DFT results

crystal	system	theory	transition-state C–O bond length for the bond being broken [Å]	magnitude of the imaginary frequency at the transition state in the rigid-slab approximation [cm-1]	q_Bader(ads) at the TS [e]	ΔZPE‡ (forward) [eV]
formation of HCO* and OH* from HCOOH* on molybdenum (321) precovered with C6H6 at an areal density of 1.2 × 10¹⁴ cm⁻²	slab cell with a surface area of 1.67 nm²	rev-vdW-DF2	1.90	353	-1.20	-0.06
CH2OH* → CH2* + OH* on Al-terminated Ni2Al3(10-11)	-	rev-vdW-DF2	2.18	283	-1.31	-0.12